Computed values

Task: estimate the DFT-LDA result for AgBi3S6 (P-1) (+1.6% uniaxial strain along [010]).
Answer: mean atomic volume 23.3 Å3/atom

Task: estimate the HSE12 result for CrIrSe (Cmcm).
Answer: calculated band gap 0.00 eV

Task: estimate the DFT-LDA result for lanthanum lithium copper silicide (La₂LiCuSi₂) (P-6m2, no. 187).
Answer: E_f -0.55 eV/atom

Q: What does HSE give for intermetallic Ti₆Mn₃TlCd₂ (Cmmm, no. 65) (remark: without LO-TO splitting)?
A: The highest Γ-point phonon frequency is 317 cm-1.